With r2SCAN, we obtain for SrAg5 [F-43m] (at 1.5 GPa) an electronic DOS in a window of about ±0.2 eV centered on the Fermi energy of 0.472 states/eV per atom.
With SevenNet-0+D3(BJ) (machine-learned potential), we obtain for Ag$_{4}$Sn$_{2}$Se$_{3}$STe$_{2}$ [P1, No. 1] a mean atomic volume of 29 Å^3/atom.
With HISS, we obtain for SnGeO$_{4}$ [Pmmm, No. 47] a calculated direct gap E$_{g}$,dir of 4.292 eV.
With MACE-MPA-0 (machine-learned potential), we obtain for trinickel silicide [Pm$\bar{3}$m, No. 221] a mean atomic volume of 11 Å^3/atom.